Calculations on Al1 Ga7 Li5 Na1 Sb2 Te12 [P1, No. 1] with HSE06 hybrid DFT yield a calculated band gap in the presence of spin-orbit coupling of 1.73 eV.
Calculations on Lu$_{12}$AgTa$_{3}$O$_{28}$ (lutetium silver tantalum oxide) [P2, No. 3] with r2SCANh yield a calculated band gap in the presence of spin-orbit coupling of 1.32 eV, a density ρ of 9.58 g cm⁻³ and a formation energy with respect to competing phases of 52 meV/atom.
With HSE06 hybrid DFT, we obtain for In$_{5}$Ga$_{2}$AlAs$_{8}$ (indium gallium aluminum arsenide) [I$\bar{4}$m2, No. 119] a calculated band gap in the presence of spin-orbit coupling of 0.61 eV, a density ρ of 5.29 g cm⁻³ and a formation energy with respect to competing phases of 21 meV/atom.
With HSE06 hybrid DFT, we obtain for Ag1 Bi2 O10 Ta1 Te2 [P$\bar{1}$, No. 2] a calculated band gap in the presence of spin-orbit coupling of 3.24 eV and a formation energy with respect to competing phases of 69 meV/atom.
With r2SCANh, we obtain for La8Ti7IrNb7WO48 [P1] a calculated band gap in the presence of spin-orbit coupling of 1.68 eV.
Calculations on In2 S12 Sc4 Sn1 Zn1 [P2$_{1}$, No. 4] with HSE06 hybrid DFT yield a calculated band gap in the presence of spin-orbit coupling of 2.83 eV.
Calculations on Bi12 O28 Pd1 Ta2 W1 [P1, No. 1] with HSE06 hybrid DFT yield a calculated band gap in the presence of spin-orbit coupling of 1.94 eV, a density ρ of 9.14 g cm⁻³ and a formation energy with respect to competing phases of 39 meV/atom.
With HSE06 hybrid DFT, we obtain for B2 Br24 Cl6 F8 Ga1 Rb31 [Cmm2, No. 35] a calculated band gap in the presence of spin-orbit coupling of 4.78 eV.
With HSE06 hybrid DFT, we obtain for BiHf5Si5BO24 [Imm2] a calculated band gap in the presence of spin-orbit coupling of 2.51 eV.
Calculations on Be16 Mg7 Sb2 Te23 [P1, No. 1] with HSEsol yield a calculated band gap in the presence of spin-orbit coupling of 1.11 eV, a density ρ of 4.75 g cm⁻³ and a formation energy with respect to competing phases of 103 meV/atom.
Calculations on Gd16 O39 Si8 [P1, No. 1] with HSE06 hybrid DFT yield a calculated band gap in the presence of spin-orbit coupling of 4.10 eV.
With r2SCANh, we obtain for Ag8 Cd1 Ga6 Mg16 Pb1 S32 [P1, No. 1] a calculated band gap in the presence of spin-orbit coupling of 1.76 eV, a density ρ of 3.48 g cm⁻³ and a formation energy with respect to competing phases of 33 meV/atom.